Relaxed structures from a DFT study of interstitial H near the interface of HfO2 on In-terminated InP(001)

They can include metastable forms and reference structures, such as a clean host or a free molecule. Learned potentials proposed many of the starting structures, and made any amorphous part.

A periodic cell (H5Hf80In96O182P80, charge +1), relaxed in HSE06:
443
Lattice="11.8136 11.8136 0 -11.8136 11.8136 0 -0.8021 0.7051 27.9106" pbc="T T T"
In -2.732 5.686 0.177
In -6.543 9.332 0.247
In 5.342 9.345 0.25
H -2.267 10.518 0.177
O 1.357 13.445 0.216
In -2.67 17.414 0.189
O 1.437 1.457 0.266
In -0.078 8.84 0.266
In -0.03 20.62 0.276
In -0.173 3.276 0.556
In -3.088 11.98 0.654
In 8.677 12.412 0.683
In -0.267 14.928 0.769
In 2.759 11.985 1.143
In -9.024 11.931 1.2
P -4.599 16.304 1.548
P 7.166 16.358 1.53
P 1.429 4.876 1.642
P 4.114 7.605 1.618
P 7.19 10.582 1.641
P 4.046 19.385 1.617
P -1.738 7.521 1.656
P 1.35 16.633 1.675
P -1.694 19.289 1.654
P -4.878 10.534 1.8
P -7.422 13.704 1.889
P 4.351 13.749 1.863
P 1.101 10.381 1.999
P 1.107 22.147 2.034
P -1.594 1.864 2.134
P -1.779 13.5 2.159
In 5.71 6.084 2.992
In 5.662 17.906 3.008
In -3.306 9.007 3.123
In 8.611 9.002 3.121
In 2.714 3.342 3.212
In -0.194 6.109 3.185
In 5.758 12.058 3.243
In -0.207 17.874 3.239
In -3.302 3.293 3.35
In 2.738 8.949 3.321
In 2.668 15.153 3.251
In -6.161 12.017 3.383
In -3.339 15.022 3.391
In 2.707 20.705 3.37
In -0.284 11.953 3.472
In 11.575 11.976 3.453
P -4.738 7.522 4.626
P 7.114 7.546 4.591
P 1.31 1.733 4.709
P -1.724 4.716 4.732
P 4.256 4.732 4.67
P -1.836 10.418 4.732
P 10.011 10.46 4.725
P 4.22 10.554 4.67
P 1.284 13.519 4.719
P -1.755 16.475 4.749
P 4.231 16.535 4.686
P 1.21 7.548 4.767
P -7.69 10.509 4.77
P 7.147 13.513 4.784
P 1.18 19.323 4.817
P -4.715 13.479 4.856
In 5.669 9.027 6.135
In -0.265 3.153 6.162
In -3.252 6.133 6.195
In 2.732 6.105 6.2
In -6.171 9.006 6.174
In -0.289 9.03 6.209
In -3.214 11.95 6.238
In -9.137 12.022 6.238
In 2.723 12.014 6.186
In 8.604 11.979 6.221
In -0.276 14.941 6.183
In -6.215 15.011 6.216
In 5.618 15.005 6.187
In -3.251 17.939 6.188
In 2.721 17.896 6.238
In -0.291 20.854 6.226
P 1.206 4.638 7.633
P 1.204 10.538 7.644
P -1.764 7.571 7.679
P 4.177 7.603 7.67
P -4.694 10.462 7.675
P 7.132 10.478 7.654
P -1.721 13.433 7.676
P -7.676 13.525 7.682
P 4.158 13.518 7.659
P 10.101 13.454 7.662
P 1.192 16.428 7.655
P 7.101 16.447 7.683
P -4.719 16.459 7.689
P -1.774 19.385 7.677
P 4.159 19.396 7.707
P 1.172 22.358 7.685
In 2.637 3.179 9.14
In -0.278 6.094 9.129
In 2.648 9.049 9.139
In -6.178 11.995 9.062
In 5.642 11.993 9.057
In -3.228 14.927 9.106
In 8.591 14.929 9.108
In 2.651 14.974 9.135
In -0.288 17.905 9.132
In 5.608 6.107 9.18
In -3.215 9.014 9.186
In -0.263 11.964 9.192
In 5.613 17.904 9.187
In -3.221 20.835 9.181
In 2.637 20.863 9.157
In -0.289 23.794 9.213
P -7.664 10.564 10.544
P 4.156 10.56 10.538
P -1.75 4.594 10.57
P 4.048 4.678 10.648
P 1.156 7.582 10.633
P -4.704 13.422 10.563
P 7.112 13.422 10.561
P -10.639 13.536 10.629
P 1.186 13.52 10.623
P -1.759 16.405 10.571
P 4.05 16.479 10.65
P -4.693 19.359 10.65
P 1.14 19.396 10.638
P -4.688 7.537 10.651
P -1.692 10.419 10.683
P -1.712 22.239 10.693
In -6.258 14.905 11.935
In 5.56 14.901 11.939
In -6.204 9.081 11.999
In 5.605 9.079 12.006
In -3.235 11.905 12.032
In 8.561 11.906 12.048
In -9.124 12.045 12.006
In 2.697 12.036 12.008
In -0.241 3.252 12.121
In -3.212 6.004 12.099
In -0.235 15.059 12.106
In -3.223 17.816 12.098
In 2.534 6.13 12.203
In 2.532 17.943 12.193
In -0.305 8.904 12.294
In -0.317 20.722 12.297
P -1.789 13.49 13.415
P 10.01 13.498 13.42
P -4.812 16.325 13.426
P 7.007 16.329 13.422
P -7.697 7.713 13.508
P 4.12 7.705 13.52
P -10.497 10.545 13.494
P -4.739 10.477 13.542
P 1.327 10.537 13.499
P 7.058 10.478 13.557
P -7.637 13.468 13.556
P 4.176 13.468 13.555
P -1.802 7.321 13.732
P 0.969 16.593 13.743
P -1.819 19.14 13.732
P 0.974 4.776 13.761
In -0.448 11.852 14.695
In -8.966 15.241 14.732
In 2.848 15.256 14.712
In -0.459 23.67 14.688
In -3.488 14.696 14.822
In 8.317 14.705 14.833
In -6.202 17.925 14.777
In 5.621 17.942 14.76
In -3.397 8.871 14.985
In -8.826 9.395 15.047
In -6.019 12.102 15.004
In 5.777 12.104 15.02
In -3.409 20.687 14.994
In 2.987 9.385 15.06
O -1.619 10.17 15.164
O -1.632 21.993 15.164
O 3.981 5.073 15.609
O 3.995 16.893 15.58
In -0.816 5.996 15.79
In -0.817 17.819 15.777
O -2.337 4.311 15.889
O -4.741 7.164 15.87
O -4.611 13.315 15.91
O 7.192 13.319 15.914
O -2.336 16.116 15.877
O -4.753 18.954 15.897
O -7.327 10.655 15.973
O 4.47 10.656 15.988
H 2.195 8.912 16.509
H 2.182 20.764 16.497
O -0.412 7.921 16.743
O -0.417 19.75 16.728
O -0.235 23.651 16.749
O -0.213 11.819 16.754
O -9.312 14.87 16.784
O 2.51 14.897 16.76
Hf -1.107 9.853 17.047
Hf -1.117 21.677 17.046
O 0.914 5.628 17.147
O -3.211 9.04 17.14
O 0.931 17.456 17.114
O -3.223 20.865 17.142
Hf 3.065 5.082 17.419
Hf 3.104 16.92 17.401
O -6.766 12.969 17.63
O 5.033 12.97 17.621
O -4.843 15.428 17.715
O 6.974 15.435 17.704
Hf -2.909 4.082 17.788
O -5.012 11.239 17.783
O 6.789 11.242 17.781
Hf -2.914 15.899 17.775
O 2.973 18.923 17.834
O -1.58 5.745 17.935
O 2.968 7.076 17.877
Hf -4.642 7.411 17.852
Hf -6.992 10.862 17.917
Hf 4.81 10.861 17.931
O -2.72 13.86 17.903
O 9.075 13.854 17.905
O -1.567 17.56 17.905
Hf -4.657 19.215 17.874
O -0.088 2.827 17.969
O -0.025 14.601 17.97
Hf -4.731 13.332 18.142
Hf 7.069 13.335 18.138
Hf 0.95 7.534 18.244
O -6.021 8.812 18.239
O 5.773 8.812 18.233
Hf -8.435 13.828 18.248
Hf 3.359 13.833 18.223
Hf 0.958 19.364 18.216
O 0.594 9.532 18.327
O -2.076 11.115 18.306
O 9.735 11.119 18.326
O 4.367 15.673 18.338
O 0.59 21.363 18.311
Hf -0.924 1.082 18.375
O -6.355 6.323 18.368
O -8.902 11.786 18.396
O 2.911 11.78 18.42
Hf -0.913 12.882 18.383
O -7.453 15.684 18.355
O -6.346 18.148 18.472
Hf 0.026 4.544 18.829
Hf 0.06 16.346 18.777
O -3.99 5.607 18.921
O -3.982 17.407 18.928
Hf -3.724 10.187 19.027
Hf 8.076 10.184 19.018
O 1.999 4.814 19.217
O 2.026 16.66 19.185
Hf -7.588 7.678 19.394
Hf 4.221 7.689 19.427
O -3.333 7.981 19.39
Hf 5.959 16.377 19.428
O -3.33 19.788 19.379
O -7.842 9.793 19.518
O 3.969 9.78 19.539
Hf -5.857 16.36 19.469
O -1.932 4.14 19.622
O -11.404 11.892 19.607
O 0.424 11.872 19.618
O -1.895 15.957 19.583
Hf 1.849 10.431 19.679
Hf -9.963 10.453 19.658
O 6.281 14.399 19.847
O -0.239 6.836 19.885
O -4.108 12.274 19.888
O 7.69 12.264 19.889
O -5.538 14.387 19.852
O -0.228 18.679 19.866
O 2.124 20.013 19.93
Hf -2.334 6.322 20.009
O 2.119 8.182 19.958
Hf -2.311 18.133 19.982
O 3.055 14.281 20.14
O -8.76 14.264 20.169
O -1.451 1.496 20.529
O -1.421 13.293 20.516
O 4.123 17.441 20.494
O 4.102 5.494 20.597
O -5.027 9.825 20.632
O 6.772 9.792 20.622
O -2.333 10.151 20.61
O -2.353 21.932 20.605
O -6.819 12.119 20.71
O 4.985 12.1 20.691
O 0.262 4.046 20.825
O 0.303 15.871 20.764
Hf 2.303 16.116 21.144
Hf 2.276 4.281 21.169
Hf -0.908 23.27 21.23
Hf -0.861 11.464 21.268
O 0.517 21.705 21.33
O 4.814 7.949 21.382
O -6.981 8.009 21.351
O 0.537 9.885 21.359
Hf -6.861 10.217 21.416
Hf 4.957 10.212 21.44
Hf -5.052 13.214 21.41
Hf 6.733 13.203 21.396
Hf -1.614 3.289 21.5
O -9.012 11.107 21.475
O 2.818 11.078 21.504
Hf -1.575 15.099 21.453
O -5.342 16.799 21.512
O 6.465 16.82 21.473
O -2.547 5.207 21.737
Hf 0.992 7.788 21.745
Hf 3.355 13.063 21.747
O -2.515 17.032 21.71
Hf 0.962 19.608 21.689
Hf -8.422 13.076 21.785
O -3.573 14.562 22.041
Hf -3.612 9.908 22.13
Hf 8.188 9.87 22.123
O 8.203 14.546 22.082
O -9.851 14.481 22.338
O 1.978 14.498 22.314
O 1.794 17.798 22.339
Hf 4.989 17.969 22.303
O 1.831 5.963 22.377
Hf -6.847 17.901 22.367
O -3.607 7.992 22.512
O 4.972 13.909 22.524
O -3.633 19.767 22.509
O -5.088 11.413 22.623
O 6.7 11.377 22.603
O -11.438 12.236 22.597
O 0.449 12.259 22.628
O -6.795 13.932 22.55
O -2.134 11.195 22.855
O 9.66 11.175 22.852
O -0.471 19.558 22.942
O -0.448 7.71 22.978
O 2.296 8.754 22.997
O 3.882 16.37 23.046
O 2.28 20.576 22.953
Hf -3.936 16.424 23.149
Hf -4.015 4.609 23.161
Hf -10.224 10.669 23.235
O -0.6 15.176 23.209
Hf 1.625 10.677 23.286
O -7.921 16.306 23.27
O -0.715 3.357 23.358
O -7.214 10.209 23.402
O 4.611 10.168 23.426
O -9.144 12.537 23.739
O -5.325 6.098 23.835
O 2.77 12.591 23.767
Hf -11.095 13.806 23.871
Hf 0.751 13.886 23.9
O -5.305 17.848 23.877
O 4.008 18.638 24.091
O 4.018 6.788 24.156
O -2.788 5.934 24.31
O 8.031 9.816 24.257
O -3.781 9.854 24.276
O -0.059 10.019 24.327
O 6.455 15.139 24.292
O -2.73 17.755 24.318
O -0.081 21.856 24.349
Hf 2.164 5.66 24.445
Hf 4.512 14.829 24.358
O -5.173 15.043 24.367
Hf 2.201 17.504 24.373
Hf -3.786 7.762 24.488
Hf -7.088 14.797 24.459
Hf -3.777 19.54 24.487
Hf 6.248 10.841 24.61
Hf -5.581 10.878 24.612
O -2.799 15.259 24.575
O -2.972 3.425 24.687
O 1.792 3.638 24.717
O 2.186 15.419 24.666
O -5.846 8.513 24.753
O 5.987 8.462 24.79
Hf -8.108 8.824 24.757
Hf 3.723 8.789 24.795
Hf -1.937 10.796 24.829
O -0.992 12.718 24.764
O 10.792 12.728 24.824
O 0.166 17.718 24.801
Hf -1.972 22.606 24.836
O 0.115 5.912 24.868
O -6.64 12.699 24.93
Hf -0.125 19.864 24.903
Hf -0.126 8.04 24.952
O 5.293 12.745 24.98
O -9.389 10.374 25.102
O 2.467 10.381 25.132
Hf -1.466 4.676 25.173
O 7.916 11.993 25.248
Hf -1.391 16.502 25.222
O 1.946 19.418 25.242
O 1.944 7.598 25.285
O -3.864 12.037 25.289
O -2.033 8.573 25.403
O -2.027 20.377 25.391
Hf 7.619 13.921 25.544
Hf -6.35 6.577 25.675
Hf -8.456 12.096 25.745
Hf -3.889 13.959 25.651
Hf -6.325 18.337 25.722
Hf 3.425 12.101 25.777
O -10.505 13.106 25.84
O -0.067 15.035 25.833
O 1.436 13.03 25.909
O 4.895 16.484 25.948
O -6.738 16.392 26.049
O -7.018 10.445 26.094
O 4.83 10.435 26.103
O -8.169 14.224 26.316
O -0.349 3.368 26.353
O -4.523 6.934 26.387
O 3.696 14.214 26.366
O -4.475 18.698 26.414
O 4.163 7.748 26.645
O -7.68 7.779 26.613
Hf -0.584 12.999 26.644
Hf -0.706 1.198 26.719
Hf 1.783 3.26 26.678
O 2.288 5.219 26.667
Hf 1.838 15.097 26.652
O 2.201 17.053 26.689
O -1.139 11.068 26.778
O -1.331 22.89 26.883
H 7.465 9.253 27.026
O 9.189 13.618 26.99
O -2.344 13.875 27
O -2.127 5.174 27.129
O 0.248 8.217 27.105
O 0.253 20.028 27.064
O -2.003 16.871 27.166
H 7.604 9.935 27.299
O -5.052 14.05 27.306
O 6.645 14.232 27.292
In 2.053 7.167 27.512
In 2.05 18.998 27.477
O -8.706 11.615 27.716
O 3.192 11.641 27.765
In 5.032 15.424 27.8
In -6.649 15.272 27.861

A periodic cell (H5Hf80In96O182P80, net moment 1 μB), relaxed in HSE06:
443
Lattice="11.8136 11.8136 0 -11.8136 11.8136 0 -0.8021 0.7051 27.9106" pbc="T T T"
O 1.306 1.625 0.248
In -2.663 5.607 0.164
H -2.273 10.509 0.196
O 1.338 13.444 0.212
In -2.656 17.386 0.163
In -0.081 8.828 0.256
In -6.522 9.355 0.288
In 5.338 9.359 0.254
In -0.054 20.608 0.264
In -3.066 12.004 0.63
In 8.688 12.416 0.667
In -0.16 3.261 0.774
In -0.248 14.961 0.766
In 2.746 11.981 1.143
In -9.08 11.984 1.158
P -4.618 16.307 1.513
P 7.175 16.353 1.514
P -1.745 7.506 1.638
P 4.1 7.61 1.607
P 7.189 10.593 1.633
P -1.713 19.28 1.639
P 4.045 19.397 1.613
P 1.43 4.927 1.714
P 1.363 16.657 1.679
P -4.865 10.576 1.807
P 4.338 13.752 1.848
P -7.484 13.741 1.868
P 1.085 10.377 1.992
P 1.073 22.186 1.993
P -1.766 13.522 2.143
P -1.655 1.835 2.212
In 5.7 6.085 2.981
In 5.665 17.915 3
In -3.308 9.017 3.111
In 8.602 9.002 3.115
In -0.22 6.144 3.226
In 5.743 12.062 3.236
In 2.671 15.159 3.25
In -0.218 17.888 3.232
In 2.703 3.365 3.263
In 2.726 8.953 3.32
In 2.692 20.743 3.339
In -6.2 12.047 3.359
In -3.351 15.033 3.364
In 8.463 15.121 3.383
In -0.289 11.963 3.466
In 11.559 11.96 3.493
P -4.744 7.537 4.62
P 7.1 7.551 4.585
P 1.289 1.74 4.727
P -1.75 4.725 4.747
P 4.258 4.752 4.691
P -1.843 10.43 4.727
P 9.991 10.447 4.746
P 4.209 10.558 4.668
P 1.278 13.529 4.715
P -1.769 16.483 4.734
P 4.23 16.547 4.683
P 1.201 7.573 4.791
P -7.708 10.529 4.759
P -4.735 13.496 4.833
P 7.113 13.512 4.803
P 1.172 19.352 4.797
In 5.657 9.03 6.135
In -0.287 3.163 6.177
In -3.271 6.15 6.205
In 2.721 6.119 6.216
In -6.185 9.021 6.163
In -0.301 9.055 6.224
In -9.148 12.03 6.246
In -3.233 11.965 6.222
In 2.714 12.022 6.185
In 8.589 11.985 6.23
In -6.216 15.022 6.225
In -0.289 14.952 6.175
In 5.595 15.016 6.202
In -3.262 17.945 6.181
In 2.711 17.916 6.222
In -0.298 20.853 6.239
P 1.192 4.648 7.641
P 1.182 16.444 7.642
P -1.777 7.585 7.685
P 4.168 7.614 7.682
P -4.707 10.476 7.667
P 7.117 10.482 7.66
P 1.195 10.557 7.655
P -1.737 13.444 7.668
P -7.683 13.535 7.686
P 4.14 13.526 7.668
P 10.083 13.461 7.673
P -4.723 16.47 7.696
P 7.085 16.459 7.692
P -1.785 19.384 7.681
P 4.148 19.41 7.7
P 1.162 22.365 7.693
In 2.628 3.189 9.144
In -0.29 6.106 9.135
In 2.637 9.061 9.146
In -6.186 12.003 9.065
In 5.63 12.001 9.062
In -3.235 14.935 9.109
In 8.575 14.94 9.116
In 2.633 14.99 9.134
In -0.294 17.91 9.135
In 5.598 6.114 9.186
In -3.231 9.031 9.186
In -0.28 11.982 9.195
In 5.595 17.917 9.19
In -3.231 20.84 9.183
In 2.629 20.87 9.161
In -0.301 23.802 9.219
P -7.672 10.572 10.548
P 4.145 10.571 10.547
P -1.762 4.605 10.576
P 1.144 7.593 10.639
P -4.713 13.431 10.567
P 7.099 13.429 10.568
P -10.647 13.544 10.634
P 1.171 13.536 10.628
P -1.766 16.412 10.577
P 1.132 19.402 10.643
P 4.038 4.686 10.656
P -4.702 7.549 10.652
P -1.705 10.431 10.686
P 4.034 16.489 10.655
P -4.701 19.366 10.655
P -1.72 22.243 10.697
In -6.269 14.912 11.94
In 5.544 14.909 11.942
In -6.215 9.09 12.005
In 5.597 9.089 12.01
In -3.249 11.913 12.037
In 8.552 11.911 12.048
In -9.13 12.054 12.01
In 2.686 12.051 12.01
In -0.251 3.26 12.124
In -3.225 6.016 12.1
In -0.247 15.068 12.118
In -3.228 17.825 12.102
In 2.522 6.139 12.208
In 2.52 17.952 12.203
In -0.318 8.916 12.296
In -0.324 20.729 12.301
P -1.802 13.497 13.421
P 10.006 13.499 13.42
P -4.819 16.333 13.428
P 6.995 16.336 13.423
P -7.706 7.72 13.517
P 4.11 7.716 13.523
P 1.319 10.548 13.501
P -10.499 10.552 13.498
P -4.751 10.485 13.551
P 7.051 10.485 13.562
P -7.645 13.475 13.564
P 4.166 13.475 13.566
P -1.813 7.33 13.733
P -1.819 19.143 13.737
P 0.962 4.785 13.769
P 0.958 16.6 13.76
In -0.455 11.86 14.696
In -8.974 15.25 14.735
In 2.838 15.261 14.724
In -0.459 23.678 14.694
In -3.501 14.701 14.826
In 8.309 14.707 14.825
In -6.205 17.938 14.774
In 5.612 17.947 14.765
In -3.406 8.878 14.986
In -6.033 12.106 15.016
In 5.77 12.108 15.027
In -3.41 20.692 14.99
In -8.833 9.403 15.057
In 2.979 9.395 15.062
O -1.628 10.18 15.168
O -1.63 21.997 15.166
O 3.983 5.078 15.605
O 3.986 16.899 15.591
In -0.81 6 15.779
In -0.81 17.818 15.778
O -2.339 4.307 15.877
O -4.748 7.169 15.874
O -4.62 13.318 15.918
O 7.192 13.321 15.915
O -2.339 16.116 15.877
O -4.752 18.971 15.886
O -7.338 10.659 15.993
O 4.467 10.654 15.999
H 2.173 8.915 16.501
H 2.172 20.757 16.502
O -0.413 7.929 16.738
O -0.412 19.751 16.735
O -0.219 11.825 16.757
O -9.307 14.881 16.788
O 2.507 14.898 16.774
O -0.224 23.647 16.755
Hf -1.113 9.858 17.048
Hf -1.113 21.677 17.046
O 0.929 5.637 17.142
O -3.216 9.047 17.142
O 0.936 17.459 17.129
O -3.217 20.863 17.141
Hf 3.084 5.095 17.422
Hf 3.1 16.924 17.413
O -6.773 12.973 17.638
O 5.037 12.972 17.622
O -4.837 15.433 17.714
O 6.976 15.437 17.703
Hf -2.905 4.085 17.774
O -5.017 11.243 17.789
O 6.794 11.245 17.781
Hf -2.905 15.898 17.775
O -1.569 5.745 17.916
O 2.973 7.092 17.866
Hf -4.645 7.416 17.854
Hf -6.997 10.867 17.935
Hf 4.815 10.862 17.94
O -2.724 13.858 17.909
O 9.083 13.858 17.904
O -1.563 17.559 17.907
O 2.973 18.926 17.851
Hf -4.647 19.224 17.864
O -0.067 2.813 17.97
O -0.044 14.614 17.971
Hf -4.735 13.335 18.146
Hf 7.075 13.338 18.136
Hf 0.955 7.544 18.232
O -6.021 8.817 18.25
O 5.792 8.816 18.247
Hf 3.367 13.836 18.23
Hf 0.957 19.367 18.226
O 0.591 9.54 18.325
O -2.079 11.119 18.315
O 9.732 11.123 18.313
Hf -8.44 13.835 18.254
O 4.37 15.678 18.342
O 0.589 21.364 18.325
Hf -0.92 1.076 18.382
O -6.352 6.329 18.378
O -8.905 11.791 18.418
O 2.913 11.786 18.424
Hf -0.914 12.885 18.384
O -7.446 15.682 18.356
O -6.345 18.144 18.419
Hf 0.043 4.542 18.809
Hf 0.058 16.352 18.791
O -3.983 5.61 18.909
O -3.977 17.417 18.918
Hf -3.729 10.189 19.032
Hf 8.08 10.188 19.02
O 2.014 4.814 19.212
O 2.026 16.655 19.199
Hf -7.586 7.679 19.408
Hf 4.226 7.671 19.426
O -3.33 7.983 19.389
Hf -5.846 16.37 19.443
Hf 5.966 16.379 19.426
O -3.323 19.794 19.384
O -7.846 9.792 19.533
O 3.967 9.777 19.534
O -1.917 4.145 19.599
O -11.4 11.891 19.622
O 0.423 11.878 19.619
O -1.899 15.96 19.59
Hf -9.965 10.45 19.676
Hf 1.851 10.433 19.675
O -5.542 14.394 19.85
O 6.278 14.401 19.844
O -0.234 6.846 19.874
O -4.119 12.274 19.895
O 7.691 12.271 19.886
O -0.231 18.672 19.869
O 2.12 20.013 19.945
Hf -2.323 6.324 19.993
O 2.119 8.184 19.952
Hf -2.313 18.137 19.988
O 3.058 14.284 20.148
O -8.754 14.278 20.177
O -1.446 1.49 20.523
O 4.108 5.592 20.539
O -1.427 13.296 20.52
O 4.123 17.443 20.501
O -5.032 9.822 20.637
O 6.779 9.808 20.625
O -2.341 10.148 20.614
O -2.346 21.958 20.606
O -6.834 12.116 20.711
O 4.985 12.103 20.687
O 0.273 4.058 20.803
O 0.295 15.872 20.779
Hf 2.282 4.282 21.171
Hf 2.301 16.115 21.156
Hf -0.869 11.464 21.264
Hf -0.89 23.284 21.262
O -6.979 8.007 21.364
O 4.83 7.986 21.381
O 0.531 9.885 21.353
Hf -6.861 10.22 21.434
Hf 4.955 10.209 21.434
Hf -5.075 13.213 21.408
Hf 6.733 13.206 21.393
O 0.52 21.713 21.352
Hf -1.604 3.29 21.472
O -9.012 11.098 21.504
O 2.815 11.079 21.501
Hf -1.585 15.101 21.459
O -5.346 16.803 21.485
O 6.471 16.817 21.468
O -2.545 5.212 21.714
Hf 0.983 7.787 21.728
O -2.529 17.027 21.71
Hf 0.974 19.614 21.712
Hf -8.456 13.074 21.793
Hf 3.355 13.063 21.75
O -3.589 14.556 22.04
Hf -3.619 9.904 22.136
Hf 8.194 9.88 22.122
O 8.211 14.548 22.066
O -9.884 14.48 22.333
O 1.965 14.49 22.314
Hf -6.832 17.926 22.335
Hf 4.995 17.961 22.308
O 1.812 5.966 22.371
O 1.8 17.798 22.351
O -3.607 7.986 22.513
O 4.971 13.908 22.525
O -3.62 19.773 22.497
O -5.101 11.407 22.626
O 6.708 11.389 22.61
O -11.427 12.256 22.639
O 0.439 12.255 22.624
O -6.826 13.918 22.552
O -2.139 11.191 22.855
O 9.663 11.172 22.863
O -0.473 19.548 22.947
O -0.46 7.703 22.961
O 2.291 8.752 22.985
O 3.883 16.361 23.048
O 2.276 20.577 22.978
O -7.917 16.327 23.137
Hf -3.961 16.413 23.146
Hf -3.992 4.606 23.151
O -0.621 15.184 23.233
O -0.689 3.365 23.29
Hf -10.222 10.681 23.271
Hf 1.618 10.673 23.276
O -7.198 10.177 23.424
O 4.611 10.174 23.422
O -5.308 6.083 23.831
O -9.135 12.556 23.771
O 2.753 12.581 23.763
Hf 0.709 2.04 23.935
Hf 0.747 13.875 23.907
O -5.303 17.863 23.854
O 4.018 6.786 24.13
O 4.021 18.629 24.096
O -2.756 5.915 24.302
O -3.781 9.842 24.28
O 8.026 9.811 24.258
O -0.062 10.002 24.32
O 6.478 15.121 24.285
O -2.732 17.741 24.301
Hf 2.195 5.654 24.415
Hf -7.179 14.805 24.434
Hf 4.528 14.826 24.368
O -5.245 15.066 24.352
Hf 2.216 17.491 24.385
O -0.075 21.835 24.365
Hf -3.769 7.741 24.486
Hf -3.774 19.53 24.471
Hf 6.245 10.845 24.611
Hf -5.58 10.879 24.627
O -2.848 15.249 24.572
O -2.941 3.41 24.663
O 2.061 3.583 24.694
O 2.181 15.407 24.667
O 0.148 5.877 24.832
O -5.823 8.479 24.791
O 5.981 8.458 24.78
Hf -8.099 8.806 24.784
Hf 3.72 8.789 24.783
Hf -1.934 10.784 24.826
O -0.983 12.703 24.756
O 10.811 12.679 24.812
O 0.173 17.702 24.797
Hf -1.969 22.58 24.844
Hf -0.121 8.019 24.93
O -6.63 12.704 24.943
Hf -0.121 19.841 24.912
O 5.281 12.738 24.973
O -9.373 10.363 25.123
O 2.46 10.372 25.124
Hf -1.426 4.639 25.171
Hf -1.388 16.47 25.173
O 1.949 7.585 25.268
O -3.876 12.029 25.28
O 7.918 11.99 25.271
O 1.953 19.404 25.257
O -2.025 8.553 25.397
O -2.028 20.36 25.388
Hf 7.647 13.925 25.537
Hf -3.964 13.956 25.622
Hf -6.326 6.561 25.683
Hf -6.326 18.343 25.704
Hf -8.446 12.084 25.782
Hf 3.415 12.094 25.771
O -0.074 15.017 25.828
O -0.175 3.189 25.93
O -10.437 13.019 25.943
O 1.429 13.022 25.91
O 4.895 16.463 25.918
O -6.831 16.413 25.989
O -7.003 10.43 26.12
O 4.823 10.43 26.099
O -4.475 6.852 26.383
O -8.136 14.203 26.38
O 3.695 14.203 26.361
O -4.474 18.677 26.394
O -7.668 7.739 26.621
O 4.156 7.738 26.628
Hf -0.613 13.003 26.643
Hf -0.696 1.19 26.695
Hf 1.811 3.256 26.668
O 2.215 5.216 26.69
Hf 1.836 15.081 26.653
O 2.202 17.036 26.691
O -1.148 11.063 26.772
O -1.353 22.886 26.879
H 7.453 9.242 27.02
O 9.231 13.666 26.994
O -2.394 13.84 26.962
O 0.24 8.204 27.085
O -1.984 16.851 27.132
O 0.25 20.02 27.066
O -1.998 5.045 27.154
H 7.596 9.922 27.296
O -5.072 14.068 27.305
O 6.662 14.24 27.275
In 2.048 7.175 27.499
In 2.048 18.983 27.49
O -8.691 11.621 27.761
O 3.18 11.642 27.759
In -6.679 15.284 27.828
In 5.033 15.419 27.792
